Calculated properties

[r²SCAN] ceria (CeO₂), Ar interstitial (remark: this charge state isn't settled): nearest-neighbour distance dNN of Ar (neighbour: O), charge -1 = 2.51 Å